We ran r2SCAN+rVV10 shifted to the HSE06 gap on C6H15Cu6NS5 (P-1) and found that its refractive index at long wavelengths is 2.09, its electronic permittivity is 4.37, its refractive index at 589 nm is 2.22, its birefringence at long wavelengths is 0.045, its birefringence at 589 nm is 0.112 and its onset of direct absorption at 1 per μm is 2.64 eV.